We ran DFT (PBE) on MoTaV2O8 [Cm] and found that its average V nearest-neighbor distance is 1.898 Å and its average Ta nearest-neighbor distance is 1.794 Å.